DFT results

rhombohedral AlGa6As6Sb (space group R3m, rhombohedral), neutral Ga on the As site (Ga_As) (site 1 of 6), 42-atom host supercell, chemical potentials taken from the elemental phases / PET-MAD-S 1.6+D3(BJ) (machine-learned potential) / energy of formation: 1.89 eV
tetragonal Pt2Ti2Mg (space group P4/mbm, tetragonal), neutral Mg on the Ti site (Mg_Ti), 30-atom host supercell, chemical potentials taken from the elemental phases / hybrid DFT (HSE06) (remark: doubtful: it includes the strain energy of another functional's geometry) / energy of formation: 0.52 eV
monoclinic MgB2F8 (space group C2/m, monoclinic) / mTASK / calculated smallest valence-to-conduction band gap at the same k-point: 13.49 eV
chromium selenide bromide (CrSeBr), substitutional S on the Se site (S_Se) in a sheet, substitution level 1/12 / r²SCAN+rVV10 / ionization energy: 6.38 eV
triclinic W2La2O9 (space group P-1, triclinic) / DFT (PBEsol) / E_form: -2.85 eV per atom; vs experiment: formation enthalpy -3707 kJ/mol
In2GaP2Sb (space group I-4m2), (100) surface, 8.4 Å film / r²SCAN+rVV10 / ionization energy: 4.72 eV
tetragonal PdNdSb2 (space group P4/nmm, tetragonal), substitutional Pt on the Pd site (Pt_Pd), 25% Pt doping / PBEsol+SOC / electronic density of states near the Fermi level (within about 0.4 eV): 1.871 states/eV per atom / net spin magnetic moment per cell: 13.45 μB / maximum spin magnetic moment on a single atom: 3.011 μB / maximum magnitude of the site-projected orbital moment: 2.224 μB
rhombohedral Al6GaN3P4 (space group R3m, rhombohedral) / DFT (r2SCAN) / length of lattice vector a: 3.545 Å / cell parameter along the c axis: 61.80 Å
orthorhombic Ni5Ge (space group Cmme, orthorhombic), (110) surface, 8.1 Å slab / hybrid DFT (HSE06) (remark: doubtful) / workfunction: 4.52 eV
tetragonal NiPdCaP2 (space group I-4m2, tetragonal), (100) surface, 8.0 Å slab / MS-B86bl / workfunction: 3.71 eV
AgIn4SbSe8 (space group R3m), neutral Se vacancy (next to 1 Ag and 3 In), 28-atom cell, from the pure elements / DFT (PBEsol) / energy of formation: 2.18 eV
monoclinic Zn3Ni4Mn2 (space group C2/m, monoclinic), (110) surface, 9.9 Å slab / DFT (PBEsol) / workfunction: 4.31 eV
tetragonal AgTaHf (space group P4/nmm, tetragonal), (110) surface, 14.4 Å slab / DFT (r2SCAN) / mean nearest-neighbor separation: 2.830 Å / extent of the slab's atomic coordinates along the surface normal: 12.11 Å / shortest interatomic contact: 2.708 Å
rhombohedral LaRbSe2 (space group R-3m, rhombohedral) / HSEsol / calculated E_gap: 2.95 eV
tetragonal Al5NiHf (space group P4/mmm, tetragonal) / DFT (PBEsol) / V/N: 15.8 Å³/atom
Ta4AlC3 (space group P63/mmc) / LAK / electronic density of states near the Fermi level (within about 0.4 eV): 0.302 states/eV per atom